DFT results

non-crystalline Al2O3 with 7.2 F atoms per square nanometre, reaction AlI2* + F* → Al vacancy + AlFI2(g) at a top Al atom (originally bonded to 2 O and 2 F), 1.11 nm² cell
functional: rev-vdW-DF2//r2SCAN+rVV10
remark: not checked against measurements; a state may be metastable; one patch of a glass that a learned potential made; the surface is metastable, as it has a lower form
ΔE_des of the etch product: 2.60 eV